Task: estimate the harmonic transition-state theory on RPBE//rev-vdW-DF2 result for BH₃(ads) → BH₂(ads) + H(ads) on the Ni(111) surface.
Answer: log10 k_fwd (s⁻¹) at 200 °C 11.9, log10 k_fwd (s⁻¹) at 300 °C 12.2, log10 k_fwd (s⁻¹) at 400 °C 12.5, lg(k_rev/s⁻¹) at 300 °C, site-normalised, unit coverages 10.7 and log₁₀ of the surface reaction probability per collision from the gas phase at 300 °C 0.0

Q: What does r2SCAN ΔSCF on HSE06 geometries give for an O atom (bonded to 1 Ga at 1.96 Å, 2 Zn at 1.98 to 2.12 Å and 1 In at 2.09 Å; 2.9 Å from the defect's centre; 2.8 Å into the amorphous InGaZnO4 from the interface) at an O vacancy with added 2 F (charge 0; 2.0 Å into the amorphous InGaZnO4 from the interface) in a stack of amorphous SiO2 on amorphous InGaZnO4 (model 2) (remark: atoms' shifts narrowly missed their lab check; one small model of the interface)?
A: The O 1s chemical shift relative to the same atom in the absence of the defect is -0.41 eV.

Task: estimate the RPBE result for F at the Σ13 (431)[1̄11] symmetric tilt grain boundary in bcc Mo (solute coverage of one atom per 1.01 nm²) (remark: the same calculation in r2SCAN missed its lab check).
Answer: min E_seg vs. substitutional solute in bulk Mo (E_seg < 0: segregation favored) -2.11 eV

Q: What does HSE06 on r2SCAN geometries give for a Zn atom (bonded to 4 O; 3.22 Å from the defect) at interstitial H (charge -1; as a hydroxyl; nearest metals Ga at 2.5 Å, Ga at 2.7 Å, In at 2.8 Å, Ga at 3.2 Å and Zn at 3.2 Å) in glassy InGaZnO₄ (remark: such values missed their lab check; a learned potential made the glass; it may ionize in a larger cell; metals trap two of the electrons, and in HSE06 such forms are almost never as stable as charge +1; includes a lasting rearrangement of the glass)?
A: The ⁶⁷Zn quadrupole coupling C_Q (eQV_zz/h) is 35.7 MHz.

Task: estimate the ωB97M-V//ωB97X-D3(BJ) result for the gas-phase electron-impact dissociative ionization e + SbH₂F → SbHF⁺ + H + 2e (remark: not checked against measurements).
Answer: 0 K thermochemical limit for the reaction 11.38 eV

Task: estimate the rev-vdW-DF2 result for the in-layer H interstitial defect in free-standing ML 2H-WS₂.
Answer: charge state with the lowest formation energy at midgap EF 1 e

Q: What does r2SCAN+rVV10//rev-vdW-DF2 give for the surface reaction CH₂CH(ads) + O(ads) → CH₂C(ads) + OH(ads) on Ru(0001) (remark: the same calculation in rev-vdW-DF2 missed its lab check)?
A: The transition-state energy relative to the separately adsorbed reactants is 1.41 eV.

Task: estimate the transition-state theory on ωB97M-V//r2SCAN+rVV10 result for HfCl4 adsorbed on a full inhibitor layer of benzenethiol (bound by PhSH + OH* → C6H5S* + H2O; 4.2 per nm²), less one molecule per cell, on amorphous HfO₂ with 6.7 OH/nm² (slab cell with a surface area of 1.19 nm²) (remark: not checked against measurements; one patch of a glass that a learned potential made; with estimated vibrations).
Answer: Arrhenius E_des for intact molecular desorption at 250 °C 1.51 eV, log10 k_des (k_des in s⁻¹) for desorption of the intact molecule at 150 °C 0.6, log10 k_des (k_des in s⁻¹) for desorption of the intact molecule at 250 °C 4.1 and log10 k_des (k_des in s⁻¹) for desorption of the intact molecule at 350 °C 6.4